First-principles data

initially bare Si(100), with buckled dimers (p(2×2)), after adding 10.2 Cl per nm², one impact of a neutral 25 eV Ar atom, incident along the normal, aimed at a point 0.1 Å from the highest Si atom, on a line that passes 1.85 Å from Cl 1.0 Å above the top and 0.10 Å from Si at the top, slab at 0 K by r2SCAN molecular dynamics (remark: not checked against measurements; one trajectory, not a mean) -> E<sub>kin</sub>(reflected Ar) 1.42 eV, ratio of outgoing to incoming kinetic energy for scattered argon 5.7 %, exit angle of the scattered Ar from the surface normal 23 °, angle between the incident and final velocities of the scattered Ar 157 °, kinetic energy of the SiCl2 ejected from the front 0.84 eV, exit angle of the SiCl2 ejected from the front (from the normal) 5 degrees
graphite(0001), one impact of a neutral 5 eV Ar atom, incident at 60° from the normal, on a line that passes 1.62 Å from C at the top and 0.99 Å from C at the top, slab at 0 K by r2SCAN molecular dynamics (remark: not checked against measurements; the total energy wasn't well conserved; the error in the total energy is over a tenth of the energy lost; one trajectory, not a mean) -> E<sub>kin</sub>(reflected Ar) 3.79 eV, ratio of outgoing to incoming kinetic energy for scattered argon 75.8 %